First-principles data

DFT (PBEsol) run on zirconium titanium antimonide (ZrTi6Sb6) (P6/mmm, No. 191), (10-11) surface, film 12.9 angstroms in thickness finished: DOS within ~0.2 eV of E_F = 0.726 states/eV per atom
WC run on (100)-oriented Rh2AsBi surface (P21/c, No. 14), film 7.6 angstroms in thickness finished: DOS within ~0.2 eV of E_F = 0.700 states/eV per atom
r²SCAN+rVV10 run on BaRuP (P4/nmm), (100) surface, 8.1 Å film finished: DOS within ~0.2 eV of E_F = 0.723 states/eV per atom
DFT (r2SCAN) run on lanthanum cobalt nickel phosphide (LaCoNiP2), slab model of the (100) surface, approximately 8 Å thick, with Y on the outermost La sites finished: DOS within ~0.2 eV of E_F = 0.594 states/eV per atom
SOGGA run on Ti2Nb2CN3 (P4/mmm), (110) surface, 10.8 Å film finished: DOS within ~0.2 eV of E_F = 0.410 states/eV per atom
vdW-DF-cx run on (100)-oriented intermetallic CaZn2GaAl surface (Imm2, No. 44), film 10.2 angstroms in thickness (remark: doubtful) finished: DOS within ~0.2 eV of E_F = 0.390 states/eV per atom
HISS+SOC run on TiRuRhZn, (110) film, about 9 Å thick, with Co for the outermost Rh (remark: doubtful: the run may have ended in a false, metastable or unconverged electronic or spin state) finished: DOS within ~0.2 eV of E_F = 0.408 states/eV per atom
DFT (r2SCAN) run on iron chromium sulfide (FeCr2S4) (C2/m, No. 12) finished: DOS within ~0.2 eV of E_F = 0.598 states/eV per atom